Calculated properties

hexagonal Ni9ZrSc2 [P6_3/mmc, hexagonal] | r2SCAN meta-GGA | PDOS(EF) of scandium 3d orbitals per eV per atom of Sc 0.41 | PDOS(EF) of zirconium 4d orbitals per eV per atom of Zr 0.75 | PDOS(EF) of nickel 3d orbitals per eV per atom of Ni 0.78
rhombohedral AuNi3As8 [R-3, rhombohedral] | r2SCAN meta-GGA | PDOS(EF) of nickel 3d orbitals per eV per atom of Ni 0.40 | PDOS(EF) of gold 5d orbitals per eV per atom of Au 0.12 | PDOS(EF) of arsenic 4s orbitals per eV per atom of As 0.048 | PDOS(EF) of arsenic 4p orbitals per eV per atom of As 0.21
La2Pd4GaAl3 [P-4m2] | r2SCAN meta-GGA | PDOS(EF) of lanthanum 5d orbitals per eV per atom of La 1.02 | PDOS(EF) of lanthanum 4f orbitals per eV per atom of La 0.090 | PDOS(EF) of palladium 4d orbitals per eV per atom of Pd 0.22 | PDOS(EF) of gallium 4s orbitals per eV per atom of Ga 0.032 | PDOS(EF) of gallium 4p orbitals per eV per atom of Ga 0.67 | PDOS(EF) of aluminum 3p orbitals per eV per atom of Al 0.77
monoclinic BiY6P2Se3 [C2/m, monoclinic] | r2SCAN+rVV10 | PDOS(EF) of yttrium 4d orbitals per eV per atom of Y 0.53 | PDOS(EF) of bismuth 6s orbitals per eV per atom of Bi 0.005 | PDOS(EF) of bismuth 6p orbitals per eV per atom of Bi 0.13 | PDOS(EF) of phosphorus 3p orbitals per eV per atom of P 0.044 | PDOS(EF) of selenium 4p orbitals per eV per atom of Se 0.066